Calculations on the reaction Ru(acac)3* → Ru(acac)2* + acac* on Ru(0001) precovered with 1.3 acac per nm² (1.59 nm² cell, acac: acetylacetonate) with r2SCAN+rVV10//rev-vdW-DF2 (remark: the same calculation in rev-vdW-DF2 missed its lab check on clean surfaces' barriers; the barrier may be too high, as the path starts above the reactants' lowest state; DFT didn't follow the whole path; the clean surface's value is doubtful) yield a TS energy shift, covered minus clean surface, gas-referenced of 1.26 eV. Calculations on the reaction MoH2Cp2* → MoH2(Cp)* + (Cp)* on Mo(110) precovered with 11.4 H per nm² (1.75 nm² surface supercell) with optB88-vdW//rev-vdW-DF2 (remark: the same calculation in rev-vdW-DF2 missed its lab check on clean surfaces' barriers; the clean surface was searched harder than the layer; the clean surface's value is doubtful) yield a TS energy shift, covered minus clean surface, gas-referenced of 0.95 eV. Calculations on HCOOH* → COOH* + H* on Rh(111) already carrying 9.9 × 10¹⁴ CO/cm² (1.01 nm² surface supercell) with rev-vdW-DF2 (remark: this method missed its lab check on clean surfaces' barriers; the clean surface's value is doubtful) yield a TS energy shift, covered minus clean surface, gas-referenced of 0.63 eV. Calculations on the surface reaction NH$_3$* → NH$_2$* + H* over Ir(111) in the presence of 3.1 adsorbed acac groups per nm² (1.61 nm² cell, acac: acetylacetonate) with rev-vdW-DF2 (remark: this method missed its lab check on clean surfaces' barriers; the layer has a lower arrangement that the search missed; the layer rearranges into a lower form than its reference; the search may have missed a lower arrangement of the layer; the clean surface's cell may differ in width) yield a TS energy shift, covered minus clean surface, gas-referenced of 0.37 eV. With rev-vdW-DF2, we obtain for the reaction AlH3(N(CH3)3)* → AlH3* + N(CH3)3* on Al/Sc-terminated Al3Sc(111) precovered with 10.3 Sc per nm² (1.16 nm² cell) (remark: this method missed its lab check on clean surfaces' barriers; the clean surface's value is doubtful; further bonds break past the saddle) a TS energy shift, covered minus clean surface, gas-referenced of -1.32 eV. Calculations on the reaction Ti(N(CH3)2)4* → Ti(CH3NCH2)(N(CH3)2)3* + H* on Si-terminated C54-TiSi2(111) precovered with 17.6 Ti per nm² (1.82 nm² cell) with optB88-vdW//rev-vdW-DF2 (remark: the same calculation in rev-vdW-DF2 missed its lab check on clean surfaces' barriers; the barrier may be too high, as the path starts above the reactants' lowest state; the program warned about an electronic state; the clean surface was searched harder than the layer; it binds differently on the clean surface) yield a TS energy shift, covered minus clean surface, gas-referenced of -2.09 eV. Calculations on the reaction H2O* → OH* + H* on Si-terminated tetragonal MoSi2(112) precovered with 7.3 O per nm² (1.24 nm² cell) with optB88-vdW//rev-vdW-DF2 (remark: the same calculation in rev-vdW-DF2 missed its lab check on clean surfaces' barriers; the layer has a lower arrangement that the search missed; the barrier may be too high, as the path starts above the reactants' lowest state; the surface itself rearranges; counts from the reactant's rearranged layer; the top may be too high, as its layer is in a higher form than the reactant's; may include a further rebuilding of the surface) yield a TS energy shift, covered minus clean surface, gas-referenced of 0.02 eV. With optB88-vdW//rev-vdW-DF2, we obtain for the reaction AlH3(N(CH3)3)* → AlH3* + N(CH3)3* on Al-terminated θ-CuAl2(001) precovered with 2.2 acac per nm² (1.83 nm² cell, acac: acetylacetonate) (remark: the same calculation in rev-vdW-DF2 missed its lab check on clean surfaces' barriers; the layer has a lower arrangement that the search missed; the surface itself rearranges; the layer rearranges into a higher form than its reference, and a lower one may exist; only an estimate, as no saddle converged; the clean surface's cell may differ in width) a TS energy shift, covered minus clean surface, gas-referenced of 0.44 eV. Calculations on the reaction Ni(Me-amd)* → Ni* + Me-amd* on Al/Ni-terminated NiAl(110) precovered with 5.3 Al(CH3) per nm² (0.94 nm² cell, Me-amd: N,N'-dimethylacetamidinate) with rev-vdW-DF2 (remark: this method missed its lab check on clean surfaces' barriers; the saddle has no imaginary mode on a rigid slab) yield a TS energy shift, covered minus clean surface, gas-referenced of 0.36 eV.